Simulation summary

Crystal; Space group; System; Method; Remark; Result
ZnAl2CGe; P3m1; at 8 GPa; rSCAN; -; density of electronic states g(E) within roughly 0.2 eV on either side of the Fermi level 0.356 states/eV per atom
tungsten titanium oxide (WTiO4); Cmmm; -; PET-OMAD-S (machine-learned potential); -; atomic volume 11 A^3/atom
LiSbO3; R-3; on the lattice of LiBiO3; r²SCAN; -; "wavenumber of the lowest-lying optical phonon at the Brillouin zone centre (negative if imaginary) 138.1 cm-1; one-third of the trace of the high-frequency dielectric tensor 3.468; static refractive index n(0) averaged over directions 1.862; n_e − n_o -0.249"
GeSe; -; nanosheet, +1.6% uniaxial strain in its plane, at right angles to a shortest lattice vector, other dimensions held; LAK; doubtful: the k-points may have missed a band edge, or a crossing of bands; electron effective mass 0.33 mₑ
MnNiSiO4; Pnma; -; PBE+U; -; magnetization M 0.0 μ_B/atom
strontium aluminum zirconium oxide (SrAl2ZrO6); R32; -; HSE06; -; theoretical VBM–CBM gap 5.0 eV
strontium titanium tin oxide (Sr2TiSnO6); I4/m; at 4 GPa; LDA; -; atomic volume 12 A^3/atom
face-centered cubic Pd; -; -; PW91; -; "density of electronic states g(E) within roughly 0.2 eV on either side of the Fermi level 2.213 states/eV per atom; mean Fermi velocity ⟨v_F⟩ 2.728 10⁵ m/s"